With HSE06-D3(BJ)//r2SCAN+rVV10, we obtain for the reaction O-Si(OEt)3* + H2O → O-Si(OH)(OEt)2* + EtOH (co-reactant's ligand exchange; following O-H* + Si(OEt)4 → O-Si(OEt)3* + EtOH; the grafted Si is bonded to one O of the surface) on hydroxylated α-Al2O3(0001), with 15.3 bridging OH per nm² (1.37 nm² cell) a lowest unoccupied level of the slab (after the step, with any gaseous product gone, relative to vacuum) of -0.70 eV.
Calculations on the reaction O-H* + ZnEt2 → O-ZnEt* + C2H6 (first ligand exchange) on α-cristobalite SiO₂(101) surface with OSiMe3 and OH densities of 2.4 and 2.4 nm⁻² (1.63 nm² cell) with HSE06-D3(BJ)//r2SCAN+rVV10 yield a lowest unoccupied level of the slab (after the step, with any gaseous product gone, relative to vacuum) of -0.79 eV.
Calculations on the etch step (*Ge)2(*SiH)Ge• + CF4(g) → (*Ge)2(*SiH)GeF + CF3(g) (the dangling bond taking F from CF4) on hydrogen-passivated Si₀.₅Ge₀.₅(100)-2×1 surface with a single H bonded to every dimer atom (1.22 nm² cell) with r2SCAN+rVV10 (remark: its k-points omit Γ, so the gap may be too wide; one random arrangement of the alloy) yield a lowest unoccupied level of the slab (after the step, with any gaseous product gone, relative to vacuum) of -3.73 eV.
With r2SCAN+rVV10, we obtain for the reaction PH3(g) + CH3* → PH2* + CH4(g) (exchange with a surface group; the molecule's H atom bonds to the surface group's C atom, and the rest of the molecule stays on the surface) at a surface Ga atom on otherwise clean GaP(110) (a neighbouring P bears H, 1.25 nm² cell) (remark: its k-points omit Γ, so the gap may be too wide) a lowest unoccupied level of the slab (after the step, with any gaseous product gone, relative to vacuum) of -3.85 eV.
Calculations on the etch step (*C)2(*CH)CH + NF2(g) → (*C)2(*CH)C• + NHF2(g) (NF2• taking H) on C(100)-(2×1) diamond surface bearing two H per surface dimer, one on each atom (1.01 nm² cell) with HSE06-D3(BJ)//r2SCAN+rVV10 (remark: its k-points omit Γ, so the gap may be too wide) yield a lowest unoccupied level of the slab (after the step, with any gaseous product gone, relative to vacuum) of -1.46 eV.
Calculations on the reaction N-H* + Sn(iPr)(NMe2)3 → N-Sn(iPr)(NMe2)2* + HNMe2 (first ligand exchange) on β-Si₃N₄(0001) surface with 6.0 NH₂/nm² and 6.0 NH/nm² (1.50 nm² cell) with HSE06-D3(BJ)//r2SCAN+rVV10 yield a lowest unoccupied level of the slab (after the step, with any gaseous product gone, relative to vacuum) of -0.84 eV.
With r2SCAN+rVV10, we obtain for the etch step *Ga + *AsH2 + HBr(g) → *Ga-Br + AsH3(g) (HBr turning AsH2 into AsH3; once the site has reacted with 2 HBr) on bare GaAs(110) slab (1.35 nm² cell) (remark: its k-points omit Γ, so the gap may be too wide) a lowest unoccupied level of the slab (after the step, with any gaseous product gone, relative to vacuum) of -4.46 eV.
Calculations on the etch step (*Ge)(*GeH)2GeH + N2O(g) → (*GeH)2GeH-O-*Ge + N2(g) (N2O inserting O into the Ge-Ge back bond) on Ge(110), with one H on each top Ge atom (1.36 nm² cell) with r2SCAN+rVV10 (remark: its k-points omit Γ, so the gap may be too wide) yield a lowest unoccupied level of the slab (after the step, with any gaseous product gone, relative to vacuum) of -2.84 eV.